Computed values

In2AlGaO6 (R3, rhombohedral), 1 + 1 superlattice; DFT-PBE (remark: doubtful); orientationally averaged effective hole mass (harmonic average) 1.709 m_0
CoO2, nanosheet, two layers, parallel, O over O; DFT (LDA); electronic density of states near the Fermi level (within about 0.2 eV) 0.845 states/eV per atom; electron spin polarization in an energy window around EF -52.15 %; maximum local spin moment 0.644 Bohr magnetons
Bi2Se2Te, nanosheet, two layers, turned 180°, Se over Se; PBE+D3(BJ); cell length a 4.195 Å; average nearest-neighbour interatomic distance 2.939 Å; vertical distance between the top and bottom atoms 18.19 Å; interlayer separation d (center to center) 10.87 Å
TaNbCN (P3m1, trigonal), 2 + 2 superlattice; DFT-PBE; atomic volume 11.3 Å³/atom
LaTeF (P63mc, hexagonal); rSCAN; atomic volume 28.1 Å³/atom
InTe, nanosheet, two layers, parallel, Te over a hollow; HSE06@PBE (remark: doubtful); ionization energy 5.24 eV
ZrSnS2Se2 (P3m1, trigonal); DFT (LDA); atomic volume 22.7 Å³/atom
Sb2Te3, nanosheet, two layers, turned 180°, Te over Sb; PBE+D3; computed direct gap Eg,dir 0.519 eV
BaCdBiF (P4/nmm, tetragonal); HSE06+D3(BJ)-ATM; computed band gap 0.81 eV
La4BiSbO4 (P4/nmm, tetragonal), 2 + 2 superlattice; MS2; computed band gap 0.00 eV
WMoCSi (P3m1, trigonal); r²SCAN+rVV10; computed band gap 0.00 eV
MnCoPt3Ni3 (Pmm2, orthorhombic), 1 + 1 superlattice; revPBE (remark: doubtful: it includes the strain energy of another functional's geometry); ΔHf -0.15 eV atom⁻¹